monoclinic zirconium dioxide, interstitial H paired with interstitial H (H_i–H_i), charge -1, spin 1/2, about C1 symmetry, nucleus: Zr with 7 O at 2.05 to 2.28 Å, 5.72 Å from the atom with the most spin by r2SCAN on HSE06 geometries (remark: hardly checked against measurements for such a metal; this charge is never the stable one; the orbital term is left out, and may be large; the isotropic part lacks core polarization; in a test radical the isotropic part was over 25% off the all-electron value) => axial hyperfine parameter b of ⁹¹Zr (defined by A∥ = a + 2b) 0.35 MHz